DFT results

When P_N–Mn_Ga in GaN (charge +2, spin 1, about C3v symmetry, nucleus: Ga with 4 N at 1.91 to 2.02 Å, 2.96 Å from the atom with the most spin, mean of 3 alike) is calculated with DD-PBE0 on HSE06 geometries, the ⁶⁹Ga quadrupole coupling constant is 29.1 MHz and the net spin within the atom's Voronoi cell is 0.009 electrons.
When the reaction Ir(cod)(Cp)* → Ir(cod)* + (Cp)* on Ir(111) precovered with 1.2 (Cp) per nm² (1.61 nm² cell, cod: 1,5-cyclooctadiene) is calculated with harmonic transition-state theory on optB88-vdW//rev-vdW-DF2 (remark: the same calculation in rev-vdW-DF2 missed its lab check on clean surfaces' barriers; any barrier to entering the layer is left out; DFT didn't follow the whole path; may be too fast, as any rise to the separated fragments isn't counted), the log₁₀ of the reaction probability per gas-surface collision at 300 °C, without blocking by the layer is -4.0.